formula  symmetry  case  measured  functional  result
ordered Si0.5Ge2.5N4  #6  +3% biaxial strain in the (001) plane  -  PBEsol+D3(BJ)  hole eff. mass (directional harmonic avg.) 1.258 m0
Hf5C3Sn2  #12  at 3 GPa  -  DFT-r2SCAN  near-Fermi-level density of states (DOS, window half-width ≈ 0.2 eV) 0.236 states/eV per atom
ordered LuMnGe1.5Si0.5  #71  -  -  DFT-PBE  lattice parameter along the a axis 4.326 Å; b-axis lattice constant 8.717 Å; length of lattice vector c 15.12 Å
zinc-blende CdS  F-43m  -  CdS (wurtzite, P63mc): electron mass = 0.208 m_e  DFT-PBE  conduction-band effective mass 0.12 m0